Computed values

We ran GGA-PBEsol on Pt5Ni3 (R-3m) and found that its E_f is -0.05 eV/atom.